Computed values

Task: estimate the MACE-MPA-0 (machine-learned potential) result for V3Al2N [P4132] (+3% biaxial strain in the (001) plane).
Answer: strain energy 25.23 meV per atom and avg. in-plane stress (+ = tension) 10.52 GPa

Q: What does LDA give for Al3InN4 [Pm-3m] (uniaxial strain ∥ [110]: -3%)?
A: The strain energy is 13.02 meV per atom and the uniaxial tensile stress (negative in compression) is -15.00 GPa.

Q: What does PBE+D3(BJ) give for Ca6SnGeO2 [P4/mmm] ((001) biaxial strain, ε = +1.2%)?
A: The strain energy is 2.518 meV per atom and the avg. in-plane stress (+ = tension) is 1.606 GPa.

Task: estimate the GFN1-xTB (tight binding) result for Ge9SnSi2 [Cm] (+4.5% uniaxial deformation along [010], cell otherwise fixed).
Answer: strain energy 16.24 meV per atom and uniaxial tensile stress (negative in compression) 4.450 GPa

Q: What does MACE-MPA-0 (machine-learned potential) give for InAl2P3 [Pmm2] (uniaxial strain ∥ [010]: +3%)?
A: The strain energy is 6.803 meV per atom and the uniaxial tensile stress (negative in compression) is 3.186 GPa.

Task: estimate the PET-MAD-S 1.6 (machine-learned potential) result for vanadium nitride [P63mc] ((0001) biaxial strain, ε = +1%).
Answer: strain energy 1.411 meV per atom and avg. in-plane stress (+ = tension) 2.128 GPa

Q: What does Tersoff (force field) give for 24R-SiC [R3m] (+0.75% biaxial strain in the (0001) plane)?
A: The strain energy is 2.122 meV per atom and the avg. in-plane stress (+ = tension) is 4.431 GPa.

Task: estimate the GFN1-xTB (tight binding) result for Ga2Al3BAs6 [P3m1] (shear strain of +1.5% between the [11-20] and [1-100] directions).
Answer: strain energy 0.399 meV per atom and σ_shear 0.427 GPa

Q: What does PET-OMat-S (machine-learned potential) give for Ge2STe [Pm] (-0.8% biaxial strain in the (100) plane)?
A: The strain energy is 0.474 meV per atom and the avg. in-plane stress (+ = tension) is -0.325 GPa.

Task: estimate the GFN1-xTB (tight binding) result for In2GaAlP4 [R3m] (uniaxial strain ∥ [11-20]: -2.4%).
Answer: strain energy 3.781 meV per atom and uniaxial tensile stress (negative in compression) -2.142 GPa

Q: What does MACE-MPA-0 (machine-learned potential) give for an isolated sheet of In2SeS (+4% in-plane uniaxial strain perpendicular to the shortest lattice vector)?
A: The strain energy is 8.811 meV per atom and the uniaxial stress (tension positive) is 1.993 N/m.

Q: What does WC give for Zn2ScAl3O8 [R-3m] ((0001) biaxial strain, ε = +1.6%)?
A: The strain energy is 5.925 meV per atom and the avg. in-plane stress (+ = tension) is 5.755 GPa.

Task: estimate the GFN1-xTB (tight binding) result for InGa5As6 [P3m1] (uniaxial strain ∥ [0001]: -1%).
Answer: strain energy 0.842 meV per atom and uniaxial tensile stress (negative in compression) -1.098 GPa

Task: estimate the CHGNet 0.3.0 (machine-learned potential) result for CuAlCr4S8 [F-43m] (-0.75% biaxial strain in the (001) plane).
Answer: strain energy 0.431 meV per atom and avg. in-plane stress (+ = tension) -0.516 GPa

Task: estimate the PBEsol result for W2MoO9 [Cmmm] (under biaxial strain of +3% in the (001) plane, other dimensions fixed).
Answer: strain energy 35.02 meV per atom and avg. in-plane stress (+ = tension) 12.40 GPa

Q: What does PET-MAD-S 1.6 (machine-learned potential) give for WTeMo2O12 [Cm] (-1% biaxial strain in the (001) plane)?
A: The strain energy is 3.359 meV per atom and the avg. in-plane stress (+ = tension) is -3.965 GPa.

Q: What does LDA give for In2Ga2SSe3 [P3m1] ((0001) biaxial strain, ε = -1%)?
A: The strain energy is 1.658 meV per atom and the avg. in-plane stress (+ = tension) is -1.073 GPa.

Q: What does LDA give for alumina [R3m] (under biaxial strain of +1.5% in the (0001) plane, other dimensions fixed)?
A: The strain energy is 7.515 meV per atom and the avg. in-plane stress (+ = tension) is 9.010 GPa.

Task: estimate the PBE result for a sheet of PbFI (-1.5% biaxial strain in its plane).
Answer: strain energy 2.846 meV per atom and mean in-plane 2D stress (positive = tensile) -0.915 N/m

Q: What does MACE-MPA-0+D3(BJ) (machine-learned potential) give for In3GaP3As [R3m] (under biaxial strain of +2% in the (0001) plane, other dimensions fixed)?
A: The strain energy is 9.675 meV per atom and the avg. in-plane stress (+ = tension) is 2.945 GPa.

Task: estimate the MACE-MPA-0 (machine-learned potential) result for Cu3Au-type Ni3Mn (under biaxial strain of +1% in the (111) plane, other dimensions fixed).
Answer: strain energy 3.212 meV per atom and avg. in-plane stress (+ = tension) 4.375 GPa

Task: estimate the PET-OMat-S (machine-learned potential) result for B2 ErZn (uniaxial strain ∥ [110]: +2%).
Answer: strain energy 2.333 meV per atom and uniaxial tensile stress (negative in compression) 1.707 GPa

Q: What does r2SCAN give for HfZrSn2S8 [C2/m] (+1% uniaxial strain along [010])?
A: The strain energy is 0.495 meV per atom and the uniaxial tensile stress (negative in compression) is 0.720 GPa.

Q: What does PBEsol give for K2ClBr [R-3m] ((0001) biaxial strain, ε = +2.25%)?
A: The strain energy is 1.647 meV per atom and the avg. in-plane stress (+ = tension) is 0.503 GPa.